First-principles data

We ran r2SCAN+U on Mg2Mn3O8 (space group C2/m) and found that its average electron effective mass is 3.70 m0.

When C11H12O5 (space group Cc) is calculated with r2SCAN+rVV10, the average electron effective mass is 12.00 m0.

We ran r²SCAN on AgWAsO6 (space group P-31c) and found that its average electron effective mass is 0.67 m0.

We ran r2SCAN+U+rVV10 on CdWF6 (space group C2/m) and found that its average electron effective mass is 20.00 m0.

When InCrF3 (space group P-1) is calculated with r2SCAN+U+rVV10, the average electron effective mass is 1.30 m0.

We ran r2SCAN+rVV10 on C4H14Cl2N2 (space group P2_1/c) and found that its average electron effective mass is 1.20 m0.

We ran r2SCAN+rVV10 on C14H15N3O4S (space group P-1) and found that its average electron effective mass is 26.00 m0.

We ran r²SCAN on La2Bi2O7 (space group P2_1) and found that its average electron effective mass is 1.80 m0.

We ran r2SCAN+rVV10 on CsNdS2 (space group P6_3/mmc) and found that its average electron effective mass is 0.53 m0.

When SrTe2F11 (space group Ibam) is calculated with r²SCAN, the average electron effective mass is 19.00 m0.

When ammonium hexachloropalladate ((NH4)2PdCl6) (space group P2_1/c) is calculated with r2SCAN+rVV10, the average electron effective mass is 0.76 m0.

We ran r2SCAN+rVV10 on K2Na2HgP2 (space group R-3m) and found that its average electron effective mass is 0.65 m0.